First-principles data

Calculations on ordered Hf0.5Zr0.5N (C2/m, #12) (under uniaxial strain of -2.4% in the [010] direction) with LDA yield a D(E) averaged from about 0.2 eV below to about 0.2 eV above EF of 0.300 states/eV per atom.
Calculations on a two-dimensional crystal of InGa5Te6 (+1.2% equibiaxial in-plane strain) with LDA yield a directionally averaged hole effective mass (harmonic mean) of 0.407 m_0.
With PBE, we obtain for B20 CoGe (P213) a V/N of 12.5 Å³/atom.
Calculations on ordered Hf0.5Zr0.5GeO4 (P2, #3) (sheared by +1.12% between the [010] and [001] axes) with r2SCAN yield a conduction-band effective mass of 0.50 m_0.
With PET-OMat-S (machine-learned potential), we obtain for IrBC (P6_3mc, #186) a heat of formation of 0.34 eV per atom.
With HSE06, we obtain for Cr2CN (P4/mmm, #123) a calculated band-gap energy of 0.00 eV.
With r2SCAN, we obtain for a sheet of HfWSe2Te2 a D(E) averaged from about 0.2 eV below to about 0.2 eV above EF of 0.567 states/eV per atom.
Calculations on LAO (LaAlO3) (P3m1, #156) with GW (G0W0@PBE) yield a calculated band-gap energy of 3.52 eV. When LaAlO3 (amorphous) is measured, the band gap is 5.6 eV.
Calculations on TaNbVN3 (P3m1) with PBE yield an a-axis lattice constant of 2.901 angstrom, a lattice parameter c of 8.431 angstrom, a volumetric mass density of 9.914 g/cm3 and a mean nearest-neighbor separation of 2.170 angstrom.
Calculations on ordered Ge0.25Si0.75 (C2/m, #12) (at p = 4 GPa) with GW (G0W0@PBE) yield a calculated Eg^dir of 1.267 eV.
Calculations on Mn2RuPtP2 (Pmn2_1, #31) with r2SCAN yield a net magnetization of 1.07 μ_B/atom.
With PBEsol, we obtain for CoPdNi2Si2Ge2 (Pm) (on the lattice of PtPdNi2Si2Ge2) a D(E) averaged from about 0.2 eV below to about 0.2 eV above EF of 0.334 states/eV per atom.
With SCAN, we obtain for ordered Hf0.2Ti0.8Se2 (P-3m1, #164) ((0001)-plane biaxial strain: +1.2%) a D(E) averaged from about 0.4 eV below to about 0.4 eV above EF of 0.217 states/eV per atom.
With r2SCAN, we obtain for NbHg (Pmma, #51) a heat of formation of 0.23 eV per atom.
Calculations on w-boron nitride ((10-10)-plane biaxial strain: -1%) with non-SCC DFTB (tight binding) yield a strain energy of 2.985 meV atom⁻¹ and a mean in-plane normal stress in the tension-positive convention of -7.720 GPa.
Calculations on a two-dimensional crystal of SnSSe with HSEsol yield a calculated Eg^dir of 1.262 eV.